First-principles data

crystal	space group	case	theory	remark	result
Si (silicon)	-	(C(Si) + Cu(i)) complex, total spin moment of 1 μB in the 0 charge state and 0 μB in the -1 charge state, with a metastable structure in the 0 charge state	hybrid DFT (HSE06)	one charge is never the lowest (negative U); the pair isn't bound at some charges; one vibration describes it poorly; such values missed their lab check	Huang–Rhys factor on the q = 0 potential energy surface, starting from the q = -1 structure 36; effective phonon frequency ħΩ for charge state 0 in the 0/-1 configuration coordinate diagram 9 meV; Huang–Rhys factor on the q = -1 potential energy surface, starting from the q = 0 structure 38; effective phonon frequency ħΩ for charge state -1 in the 0/-1 configuration coordinate diagram 12 meV; spectral width of the emission at T = 0 K (h⁺ capture, initial q = -1) 0.07 eV
baddeleyite-type hafnia	-	Rh(Hf) center, total spin moment of 1 μB in the -2 charge state and 0 μB in the -3 charge state, with a metastable structure in the -3 charge state	DD-r²SCAN	a lower electronic state was found; one vibration describes it poorly; such values missed their lab check	Huang–Rhys factor on the q = -2 potential energy surface, starting from the q = -3 structure 97; effective phonon frequency ħΩ for charge state -2 in the -2/-3 configuration coordinate diagram 20 meV; Huang–Rhys factor on the q = -3 potential energy surface, starting from the q = -2 structure 61; effective phonon frequency ħΩ for charge state -3 in the -2/-3 configuration coordinate diagram 27 meV
α-quartz SiO2	P3221	Se on O's site, net spin 2 μB at charge +2 and 1 μB at charge +1, in a metastable form at charge +2	DFT (r2SCAN)	one vibration describes it poorly; from an extrapolated curve; such values missed their lab check	Huang–Rhys factor on the q = +2 potential energy surface, starting from the q = +1 structure 36
beta-silicon nitride	P6_3/m, #176	N(Si) center, total spin moment of 0 μB in the -3 charge state and 1 μB in the -4 charge state, with a metastable structure in the -3 charge state	hybrid DFT (HSE06)	a lower electronic state was found; one charge is never the lowest (negative U); the same atoms are lower as another defect; an unsure charge correction; one vibration describes it poorly; from an extrapolated curve; such values missed their lab check	Huang–Rhys factor on the q = -4 potential energy surface, starting from the q = -3 structure 65
monoclinic zirconium dioxide	-	S(O) center, O site, CN = 3 (Zr), d_avg = 2.09 Å, M = 0 μB (q = +4), 1 μB (q = +3)	hybrid DFT (HSE06)	it has rearranged away from the named sites; one charge is never the lowest (negative U); one vibration describes it poorly; such values missed their lab check	Huang–Rhys factor on the q = +4 potential energy surface, starting from the q = +3 structure 40; effective phonon frequency ħΩ for charge state +4 in the +4/+3 configuration coordinate diagram 68 meV; Huang–Rhys factor on the q = +3 potential energy surface, starting from the q = +4 structure 63; effective phonon frequency ħΩ for charge state +3 in the +4/+3 configuration coordinate diagram 23 meV; photoluminescence linewidth at 0 K for recombination of a conduction-band electron with the defect in charge state +4 0.45 eV
hafnon (hafnium orthosilicate)	-	P(Si) center, net spin moment: 1 μB for charge 0, 0 μB for charge -1	DFT (r2SCAN)	one charge is never the lowest (negative U); it has rearranged away from the named sites; one vibration describes it poorly; such values missed their lab check	Huang–Rhys factor on the q = 0 potential energy surface, starting from the q = -1 structure 44; effective phonon frequency ħΩ for charge state 0 in the 0/-1 configuration coordinate diagram 64 meV; Huang–Rhys factor on the q = -1 potential energy surface, starting from the q = 0 structure 39; effective phonon frequency ħΩ for charge state -1 in the 0/-1 configuration coordinate diagram 49 meV; spectral width of the emission at T = 0 K (h⁺ capture, initial q = -1) 0.52 eV
monoclinic InGaZnO4 (IGZO)	P2/m, #10	(Sn(In) + V(O)) complex, with cation ordering, the In site having 6 O at 2.19 Å on average and the O site 1 Ga + 3 In at 2.15 Å on average, spin moment 0 μB at charge +3 and 1 μB at charge +2, metastable form taken at charge +2	DD-r²SCAN	one charge is never the lowest (negative U); the pair isn't bound at some charges; one vibration describes it poorly; such values missed their lab check	Huang–Rhys factor on the q = +3 potential energy surface, starting from the q = +2 structure 53; effective phonon frequency ħΩ for charge state +3 in the +3/+2 configuration coordinate diagram 21 meV; effective phonon frequency ħΩ for charge state +2 in the +3/+2 configuration coordinate diagram 19 meV; spectral width of the emission at T = 0 K (h⁺ capture, initial q = +2) 0.40 eV
wurtzite GaN	P63mc	interstitial Au, net spin 0 μB at charge +1 and 1 μB at charge 0, in a metastable form at charge +1	DFT (r2SCAN)	one vibration describes it poorly; from an extrapolated curve; such values missed their lab check	Huang–Rhys factor on the q = 0 potential energy surface, starting from the q = +1 structure 48